Simulation summary

When Mg substituting for Mn in Mn2Co4AlGe [R-3m] (1 in 8) is calculated with BEEF-vdW, the D(E) averaged from about 0.4 eV below to about 0.4 eV above EF is 0.551 states/eV per atom, the spin polarization near EF is 59.89 %, the net spin magnetisation per cell is 31.15 Bohr magnetons and the maximum local spin moment is 2.862 Bohr magnetons. We ran BLYP on HfZr2CoNi2Al3 [Amm2] and found that its D(E) averaged from about 0.4 eV below to about 0.4 eV above EF is 0.749 states/eV per atom and its enthalpy of mixing ΔH_mix from the P-62m end members Zr3CoNi2Al3 and Hf3CoNi2Al3 is -0.028 meV/atom. We ran HSE06 on As4 B7 Ga1 In4 P8 [Fmm2, orthorhombic] and found that its calculated E_gap is 0.52 eV. When Hf-site vanadium in a sheet of Hf3 S4 Se2 (1 out of 12) is calculated with r2SCAN, the substitution energy E_sub is 2.84 eV. We ran PBEsol on a neutral O vacancy (site 2 of 4) in LiFeSiO4 [Pc] (28-atom cell) and found that its net spin magnetisation per cell is 18 Bohr magnetons and its maximum local spin moment is 3.650 Bohr magnetons. We ran PBEsol on Ir8 Ti1 [I4/mmm, tetragonal] and found that its D(E) averaged from about 0.2 eV below to about 0.2 eV above EF is 0.996 states/eV per atom, its GH is 209.7 GPa, its polycrystalline Young's modulus (Hill) is 526.4 GPa, its elastic constant C11 is 666.6 GPa, its elastic constant C12 is 151.1 GPa and its elastic constant C13 is 259.8 GPa. We ran N12 on a neutral Ti antisite on the In site in In1 Mg1 Pd1 Ti1 [P4mm, tetragonal] (32-site supercell, all Δμ = 0 relative to the elemental phases) (remark: doubtful: it includes the strain energy of another functional's geometry) and found that its formation enthalpy is 0.26 eV. We ran mBJ on Ge-site B (4-fold site) in Ge3 N4 [I41/amd, tetragonal] (1 out of 12) and found that its calculated maximum bandgap in the neighbourhood of the Fermi energy is 3.397 eV and its calculated energy of the lowest unoccupied state relative to the highest occupied state is 0.000 eV.